MnPtNi2N in P4/mmm, Cr substituting for Mn, 1 in 8 / DFT (PBEsol) (remark: doubtful: it relaxed to a cell whose proportions differ from the given one's by over 8%) / density of states within about 0.4 eV of the Fermi level 0.993 states/eV per atom / spin polarisation near the Fermi level -3.98 % / net spin moment of the cell 2.359 μB / largest spin moment on one atom 2.702 μB
BaOs4Sb12 in Im-3, Sb_{Os} (q = 0) defect, 34-atom cell / BEEF-vdW / density of states within about 0.4 eV of the Fermi level 0.278 states/eV per atom
AlB2-type B2Zr in P6/mmm, Cu_{Zr} defect, 12.5% Cu / DFT-LDA / density of states within about 0.4 eV of the Fermi level 0.174 states/eV per atom
Cu5LaY4 in P4/mmm / r2SCAN+SOC / density of states within about 0.4 eV of the Fermi level 0.692 states/eV per atom
Pt2Zn3Sn2 in P63/mmc, Mg substituting for Sn, 1 in 12 / optPBE-vdW / density of states within about 0.4 eV of the Fermi level 0.300 states/eV per atom
ScTiNi4Al2 in P4/mmm / v2-sregTM / density of states within about 0.4 eV of the Fermi level 0.683 states/eV per atom
Cu3GaPd4 in I4/mmm, C_{i} (q = 0) defect, 32-atom cell / r2SCAN+SOC / density of states within about 0.4 eV of the Fermi level 0.346 states/eV per atom
pyrite-type IrO2, F_{O} defect, 1 in 16 / DFT-LDA / density of states within about 0.4 eV of the Fermi level 0.606 states/eV per atom